At the HSE level, C₂H₈AuClN₄S₂ (No. 15) shows a computed least direct gap of 3.95 eV, a computed band gap with spin-orbit coupling of 3.73 eV and a computed least direct gap with spin-orbit coupling of 3.73 eV.
At the r²SCAN level, GdPt4In (F-43m) shows a unscreened plasma energy of free electrons of 3.57 eV, a lowest plasmon of 13.02 eV, a sunlight absorbed by an opaque piece of 42 %, a daylight through a 10 nm film of 14 % and a mean interband ε2 from 800 to 2500 nm of 38.
At the r2SCAN+U level, Na₄Fe₃AlO₈ (No. 1) shows a computed least direct gap of 3.62 eV.
According to r²SCAN, CrPt6Cu (Fm-3m) has a nearest neighbours (Cr–Pt) of 2.75 Å and a nearest neighbours (Pt–Cu) of 2.75 Å.
At the r²SCAN level, Ce₃AmO₈ (No. 166) shows a states at Fermi level with spin-orbit coupling of 0.19 per eV per atom.
At the r²SCAN level, In₃GaSn₂ (No. 65) shows a states at the Fermi level per eV per atom of its element (In 5s) of 0.11, a states at the Fermi level per eV per atom of its element (In 5p) of 0.29, a states at the Fermi level per eV per atom of its element (Ga 4s) of 0.11, a states at the Fermi level per eV per atom of its element (Ga 4p) of 0.25, a states at the Fermi level per eV per atom of its element (Sn 5s) of 0.079 and a states at the Fermi level per eV per atom of its element (Sn 5p) of 0.44.
According to r²SCAN, Y₅Sn (No. 65) has a nearest neighbours (Y–Sn) of 3.43 Å and a nearest neighbours (Y–Y) of 3.44 Å.
At the r²SCAN level, SrPd3In2 (P6/mmm) shows a plasma frequency of 4.81 eV, a rms Fermi velocity of 9.60 ×10⁵ m/s, a resistivity times mean free path of 22.2 ×10⁻¹⁶ Ω m², a lowest plasma frequency of 2.44 eV, a highest plasma frequency of 7.59 eV and a resistivity times mean free path along best axis of 9.60 ×10⁻¹⁶ Ω m².
At the r2SCAN shifted to the HSE06 gap level, AmHf(BO₃)₂ (No. 167) shows a computed onset above band gap of 0.30 eV, an onset of direct absorption at 10 per μm of 2.93 eV, a direct absorption at 589 nm of 0.00 per μm and an efficiency of an ideal solar cell 0.5 μm thick by direct absorption of 7.6 %.
At the HSE level, Lu₆IrO₁₂ (No. 148) shows a computed least direct gap of 2.00 eV.
According to r2SCAN+rVV10, AgSbCl₆ (No. 84) has a computed least direct gap with spin-orbit coupling of 1.56 eV.
According to r²SCAN, Cu₂GeSe₄ (No. 121) has a unscreened plasma energy of free electrons of 3.24 eV, a lowest plasmon of 1.77 eV, a width of clear window above plasmon of 0.00 eV, a sunlight absorbed by an opaque piece of 56 %, a daylight through a 10 nm film of 73 % and a width of hyperbolic range of 0.00 eV.
According to r²SCAN, TiPt₁₂Ga₃ (No. 123) has an electrons per atom (filled shells, Ti 3d) of 2.8, a band centre from the Fermi level (filled shells, Ti 3d) of -3.13 eV, an electrons per atom (filled shells, Pt 5d) of 8.9, a band centre from the Fermi level (filled shells, Pt 5d) of -3.58 eV, an electrons per atom (filled shells, Ga 4s) of 1.3 and a band centre from the Fermi level (filled shells, Ga 4s) of -6.85 eV.
According to r²SCAN, V2FePt (P4/mmm) has a states at Fermi level with spin-orbit coupling of 0.83 per eV per atom and a cohesive energy with spin-orbit coupling of 5.04 eV/atom.
According to r²SCAN, V₃W₃Mo₂ (No. 71) has a mean Bader basin volume (V) of 10.3 Å³, a mean Bader basin volume (W) of 18.5 Å³ and a mean Bader basin volume (Mo) of 15.8 Å³.
According to r²SCAN, FeIrAl₂ (No. 225) has a computed band gap of 0.00 eV.
According to r2SCAN+rVV10 shifted to the HSE06 gap, K₂SrCuCl₅ (No. 36) has a refractive index at 589 nm (along a) of 1.72, a refractive index at 589 nm (along b) of 1.69 and a refractive index at 589 nm (along c) of 1.68.
According to r²SCAN, Cr₃RuRh₂ (No. 123) has a log moment slope with log volume of 1.37 and a hydrostatic bulk modulus of 186 GPa.
According to r²SCAN, Sr₃BiO₆ (No. 14) has a mean Bader basin volume (Sr) of 17.1 Å³, a mean Bader basin volume (Bi) of 12.4 Å³ and a mean Bader basin volume (O) of 16.2 Å³.
According to r2SCAN+rVV10 shifted to the HSE06 gap, C₁₂H₁₁N₃O₂ (No. 2) has a refractive index at 589 nm (at 20° from b) of 1.51, a refractive index at 589 nm (at 49° from a) of 1.91 and a refractive index at 589 nm (at 40° from c) of 2.32.
At the HSE level, Ca₃Cu₂Br₈ (No. 12) shows a computed least direct gap of 4.11 eV and a computed band gap with spin-orbit coupling of 4.06 eV.
According to r2SCAN+U, Mn₃Cr₃O₈ (No. 12) has a nearest neighbours (Mn–O) of 1.96 Å and a nearest neighbours (Cr–O) of 1.98 Å.
According to r²SCAN, UAsS (No. 129) has a reflectance (450 nm) of 32 %, a reflectance (550 nm) of 33 %, a reflectance (633 nm) of 48 % and a reflectance (650 nm) of 49 %.
At the r2SCAN+U level, RaCuFeCmO₅ (No. 99) shows an electron mass (in the ab plane) of 0.69 m_e.